Simulation summary

Within PET-OMat-S (machine-learned potential), rhombohedral Bi(0001) surface [R-3m, #166] (film thickness 15.5 Å) is found to have a surface energy of 0.23 J/m2. As measured, Bi (phase not stated) has a mean surface energy of 0.521 J/m² (512 K, in vacuum or argon). A neutral Na vacancy (11-fold site) in Na6PBi [P-6m2] (24-atom cell, from the pure elements) was studied in SevenNet-l3i5 (machine-learned potential), where its defect formation energy equals 0.43 eV. alpha-ZrSi(010) surface (film thickness 9.5 Å) was studied in PET-OMat-S (machine-learned potential), where its surface energy equals 1.77 J/m2. Within PET-OMAD-S (machine-learned potential), Ir3Pt(010) surface [Pmmn, #59] (film thickness 5.8 Å) is found to have a surface energy of 2.73 J/m2.